Calculated properties

When Sc substituting for Ca in CaCu2O3 (Pmmn) (1 in 8) is calculated with LDA (remark: doubtful: it includes the strain energy of another functional's geometry), the substitution energy is -1.9 eV.
We ran MACE-MPA-0+D3(BJ) (machine-learned potential) on Ru substituting for Ti in BaTiO3 (Amm2) (1 in 6) and found that its substitution energy is 6.8 eV.
When Ca4MgCdP2As2 (Cm) is calculated with WC (remark: doubtful: it includes the strain energy of another functional's geometry), the formation energy is -1.0 eV per atom.
We ran PBEsol on a (110)-oriented ScRuNiZn surface (F$\bar{4}$3m, cubic) (8.6 Å thin film) and found that its surface energy is 1.7 J/m².
We ran r2SCAN on Zr$_{2}$VMnGe$_{2}$ (P$\bar{4}$m2, tetragonal) (remark: doubtful) and found that its net magnetic moment is 0.2 μB per atom.
When a neutral Se vacancy (4-fold site) in SrAg$_{5}$Se$_{4}$ (Immm, orthorhombic) (calculated in a cell of 30 atoms) is calculated with PBEsol, the density of states within about 0.4 eV of the Fermi level is 0.280 states/eV per atom.
When a (001)-oriented Ra$_{2}$PdO$_{3}$ surface (Immm, orthorhombic) (13.5 Å thin film) is calculated with HSE06, the calculated band gap is 1.6 eV.
We ran LDA on a two-dimensional (2D) nanosheet of YTeBr (Pmmn, orthorhombic) (1-layer-thick film) and found that its cleavage energy is 0.2 J/m².
We ran WC on SrPo (Fm$\bar{3}$m, cubic) and found that its calculated band gap is 1.5 eV.
When a (100)-oriented Ga$_{3}$Al$_{2}$As$_{5}$ surface (I$\bar{4}$m2, tetragonal) (4.0 Å thin film) is calculated with SevenNet-l3i5 (machine-learned potential), the surface energy is 0.5 J/m².
We ran HSE12s on a Cu-on-Pt substitution in PtPd$_{3}$ (P$\bar{6}$m2, hexagonal) (1/9 substitution) and found that its density of states within about 0.4 eV of the Fermi level is 1.179 states/eV per atom.
When V$_{4}$MnAl (P4/mmm, tetragonal) is calculated with PET-OMat-S (machine-learned potential), the bulk modulus is 172 GPa.
When LaAg$_{2}$Sn$_{2}$ (I4/mmm, tetragonal) is calculated with HISS, the density of states within about 0.4 eV of the Fermi level is 0.215 states/eV per atom.
We ran r2SCAN on neutral interstitial Se in YZrPSe (R3m, rhombohedral) (calculated in a cell of 28 atoms) and found that its largest shift of a host atom is 0.522 Å.
When a Zn-on-Ga substitution (next to 2 As and 2 Bi) in Ga$_{4}$As$_{3}$Bi (C2, monoclinic) (1/24 substitution) is calculated with CAM-B3LYP, the net spin moment of the cell is 1 μB and the largest spin moment on one atom is 0.043 μB.
When a neutral F-site vacancy (site 1 of 3) in F7 K1 Ti2 (Cmmm) (30-atom cell) is calculated with HSE06, the density of states within about 0.4 eV of the Fermi level is 0.021 states/eV per atom, the spin polarisation near the Fermi level is 99.27 %, the net spin moment of the cell is 7 μB and the largest spin moment on one atom is 1.020 μB.